Calculated properties

| crystal | space group | system | theory | remark | result |
|---|---|---|---|---|---|
| non-crystalline InGaZnO₄ | - | O atom (bonded to 1 In, 1 Ga and 2 Zn; to 1 In and 2 Zn without the defect; 3.06 Å from the defect) at interstitial H (charge -1; as H on metal; nearest metals Zn at 1.7 Å, In at 1.8 Å, Zn at 2.8 Å, In at 2.8 Å and Ga at 2.9 Å) | r2SCAN | such values missed their lab check; a learned potential made the glass; usually not the lowest form at this charge; the sign means little, as η is near 1 | quadrupole coupling C_Q of ¹⁷O 2.60 MHz; field-gradient asymmetry η 0.97 |
| gas-phase reaction Al(N(CH3)2)2(iPr-amd) → Al(CH3CH(CH3)NC(CH2)NCH(CH3)CH3)(N(CH3)2) + HN(CH3)2 | - | iPr-amd: N,N'-diisopropylacetamidinate | rev-vdW-DF2//PBE0-D3(BJ) | not checked against measurements | reaction enthalpy at 298 K 220.4 kJ/mol |
| OH-covered bixbyite-type In₂O₃(111) with 3.4 nm⁻² bridge-bonded OH, after one-for-one F-for-OH exchange of 2.3 OH nm⁻² | - | reaction OH(surface) + HF(g) → F(surface) + H2O(g), lateral cell area of 1.78 nm² | rev-vdW-DF2//r2SCAN+rVV10 | not checked against measurements | mean reaction energy (from zero up to this coverage) -0.33 eV; mean reaction energy (from 1.1 per nm² up to this coverage) -0.29 eV |
| amorphous Al₂O₃ surface bearing 7.2 OH groups per nm² | - | reaction SiH3Cl → SiH3* + Cl*, supercell area 1.11 nm², p_gas = 10 Pa | transition-state theory on HSE06-D3(BJ)//r2SCAN+rVV10 | r2SCAN+rVV10 missed its lab check on sticking probabilities; a lower path may exist; a product has no bond to the surface, and might desorb; includes a surface proton's move; one patch of a glass that a learned potential made; the product can fall back, so it assumes a further step that takes 1 s; the slab has a lower form; with estimated vibrations | log10 of the net rate per site in s⁻¹, ignoring competing reactions (150 °C) -3.4; log10 of the net rate per site in s⁻¹, ignoring competing reactions (250 °C) -3.5; log10 of the net rate per site in s⁻¹, ignoring competing reactions (350 °C) -5.1; log10 of the net rate per site in s⁻¹, ignoring competing reactions (450 °C) -6.3 |
| lanthanum-doped Hf₀.₅Zr₀.₅O₂ in the polar Pca2_1 phase, La on 6.25% of cation sites with compensating V_O on 1.56% of O sites | - | ε = -3% (biaxial), (001) film, Hf₁₅Zr₁₅La₂O₆₃ SQS supercell, uniform P reversal along the tetragonal-mediated path | PBEsol | not checked against measurements; the tetragonal structure is distorted | switching barrier 55.9 meV per formula unit; energy of the reversed state relative to the start, with the dopants left in place 45.7 meV per formula unit; spontaneous polarization (half the charge switched along c) 50.5 μC/cm² |
| clean (110) surface of molybdenum | - | surface Mo atom (bonded to 10 Mo, and to Mo of the adsorbate; level with the adsorbate-free surface's top heavy atom) beside reacted MoF6 (split into F4Mo (on Mo) and 2 × F (on Mo)), areal coverage of 0.89 per square nanometer | r2SCAN on r2SCAN+rVV10 geometries | other products may be lower | Bader charge of Mo (ground state) 0.06 e; Bader charge of Mo (with the core hole, counting its charge) -0.42 e |
| 3C-SiC:Sn (F-43m, 1.56% of Si sites, [Sn] = 7.6×10²⁰ cm⁻³) | - | non-SOC calculation, ordered array of neutral impurities, host at its undoped r2SCAN lattice constants | TASK on r2SCAN geometries | the same calculation in HSE06 missed its lab check | calculated change in the band gap on doping (between the host-like band edges) -0.006 eV |
| atomic F adlayer on Al-terminated RuAl(100) | - | simulation cell of 1.07 nm² in the surface plane | r2SCAN+rVV10//rev-vdW-DF2 | not checked against measurements; the surface itself rearranges; may be too high, as it was run without spin | mean formation energy per adsorbate (11.2 per nm², against F2(g)) -4.46 eV; mean formation energy per adsorbate (13.0 per nm², against F2(g)) -4.40 eV; mean formation energy per adsorbate (14.9 per nm², against F2(g)) -4.34 eV |
| Al₃Sc (scandium trialuminide) | Pm3̄m | C interstitial defect, CH₄ and H₂ partial pressures of 1 bar each, compound formation neglected | r2SCAN | not checked against measurements | log10 of the solubility in C atoms per host atom (100 °C) -20.4; log10 of the solubility in C atoms per host atom (400 °C) -9.1; log10 of the solubility in C atoms per host atom (800 °C) -3.6 |
| gaseous HfCl3(O2CH) | - | name: trichloro(formato)hafnium | ωB97X-D3(BJ) | - | shortest Hf-Cl distance (center to ligand) 2.322 Å; longest Hf-Cl distance (center to ligand) 2.333 Å; shortest Hf-O distance (center to ligand) 2.162 Å; longest Hf-O distance (center to ligand) 2.235 Å; smallest Cl-Hf-Cl angle 103 degrees; largest Cl-Hf-Cl angle 114 degrees |
| the reaction Ru(PhEt)(chd)* → Ru(cyclo[CH2CHCHCHCHCH])(PhEt)* + H* on Ru(0001) precovered with 7.5 O per nm² | - | 1.59 nm² cell, PhEt: ethylbenzene, chd: 1,3-cyclohexadiene | harmonic transition-state theory on r2SCAN+rVV10//rev-vdW-DF2 | the same calculation in rev-vdW-DF2 missed its lab check on clean surfaces' barriers; any barrier to entering the layer is left out; may be too fast, as any rise to the separated fragments isn't counted | log10 of the reaction probability per collision from the gas (300 °C, if the layer doesn't block it) 0.0 |
| β-trisilicon tetranitride | - | C incorporated on the N sublattice, -1 charged defect at the 2c N site on the threefold rotation axis | PBEsol | - | distance from C to Si (the 3 nearest Si) 1.74 Å; stretching force constant between C and Si (the 3 nearest Si) 21.9 eV/Å² |